Formula  Space group  System  Method  Remark  Result
VZnGa2  -  (100) film, about 9 Å thick, with Nb for the outermost V  DFT (PBEsol)  -  work function 4.45 eV
Zr6AuGa  Pm-3  -  hybrid DFT (HSE06)  -  density of states within about 0.4 eV of the Fermi level 0.694 states/eV per atom
BaSO4  Pnma  (100) surface, 4.4 Å film  DFT-LDA  -  electron affinity 1.81 eV
Ni2Ga2Al  P-3m1  -  DFT (r2SCAN)  -  volume 13.5 Å³/atom
NbMoSi  Pnma  neutral silicon-site vacancy, 24-atom cell  r2SCAN+SOC  -  density of states within about 0.4 eV of the Fermi level 0.627 states/eV per atom
PtNi2Cu3Al6  P4mm  cobalt dopant on a nickel site (site 1 of 2), 1 in 8  hybrid DFT (HSE06)  -  density of states within about 0.4 eV of the Fermi level 0.205 states/eV per atom
In5GaSb6  Cm  tellurium dopant on an antimony site (site 4 of 6), 1 in 18  PET-OMAD-S+D3(BJ) (machine-learned potential)  -  substitution energy -0.48 eV
Sc3Sb2Te  C2/m  tin dopant on an antimony site, 1 in 10  MACE-MPA-0 (machine-learned potential)  -  substitution energy 0.76 eV
In2Al2BAs5 (11-20)  R3m  8.0 Å film  DFT (r2SCAN)  -  mean distance to the nearest neighbour 2.378 Å; distance between the film's outermost nuclei 7.232 Å; shortest distance between two atoms 2.029 Å
CoAl5  I4/mcm  -  DFT-LDA  -  density of states within about 0.4 eV of the Fermi level 0.333 states/eV per atom
In3GaAl2AsP5  Cm  -  PET-OMAD-S (machine-learned potential)  -  volume 23.2 Å³/atom
Sr4S3 (10-11)  R-3m  7.3 Å film  hybrid DFT (HSE06)  -  work function 3.32 eV
Sr2AuIn6  P-3  neutral In vacancy, 27-atom cell, from the pure elements  DFT (r2SCAN)  -  defect formation energy 0.84 eV
FeSi4As2P2  P1  -  HSE12  -  calculated band gap 1.97 eV
SrAgGa6  P4/mmm  -  HSE12s  -  density of states within about 0.4 eV of the Fermi level 0.243 states/eV per atom
Zr3Cr2N5 (100)  C2/m  8.8 Å film  HSE12s  -  work function 4.33 eV
Ta8Nb2C7S  Cm  close pair  r2SCAN+SOC  doubtful: it includes the strain energy of another functional's geometry  interaction energy of the pair (negative for attraction) -0.590 eV
filled beta-Mn-type Mo3Ni2N  -  neutral molybdenum-site vacancy, 24-atom cell  DFT-LDA  -  density of states within about 0.4 eV of the Fermi level 0.799 states/eV per atom
CuInGa4O8  F-43m  neutral oxygen-site vacancy (next to 3 Ga and 1 In), 28-atom cell  DFT (r2SCAN)  -  density of states within about 0.4 eV of the Fermi level 0.361 states/eV per atom; net spin moment of the cell 0.000 μB; largest spin moment on one atom 0.000 μB
alpha-cristobalite GeO2 (001)  P41212  10.8 Å film  MACE-MPA-0+D3(BJ) (machine-learned potential)  -  surface energy 1.51 J/m2
Zr4TaN4  I4/m  neutral tantalum-on-zirconium antisite, 36-atom cell, from the pure elements  DFT (PBEsol)  -  defect formation energy 1.33 eV
KCN (010)  Cc  6.5 Å film  hybrid DFT (HSE06)  -  calculated band gap 6.42 eV
Sc3InAl2N6  Pm  lead dopant on a scandium site (site 2 of 3), 1 in 12  mBEEF  -  net spin moment of the cell 1 μB; largest spin moment on one atom 0.255 μB
LiNb4O6  Pmmm  -  HSEsol  -  density of states within about 0.4 eV of the Fermi level 0.190 states/eV per atom